TbPtC2 [No. 38], [100] axis strained uniaxially by +2% by PBEsol+U → electronic DOS in a window of about ±0.2 eV centered on the Fermi energy 0.303 states/eV per atom, average vF 3.879 10⁵ m/s, degree of spin polarisation around EF 28.82 %, maximum local spin moment 5.944 μ_B
In3BN2P2 [P3m1] by r2SCAN → electronic DOS in a window of about ±0.2 eV centered on the Fermi energy 0.086 states/eV per atom
Cr3Zn [Cmmm], on the lattice of Cr3Cu by MS-PBEl → electronic DOS in a window of about ±0.2 eV centered on the Fermi energy 0.549 states/eV per atom, average vF 4.033 10⁵ m/s
Zr4TiC4 [No. 87] by PBEsol → electronic DOS in a window of about ±0.2 eV centered on the Fermi energy 0.297 states/eV per atom, G_VRH 138.6 GPa, modulus of elasticity (Hill average) 335.3 GPa, second-order elastic constant C11 379.3 GPa, second-order elastic constant C12 99.31 GPa, second-order elastic constant C13 81.04 GPa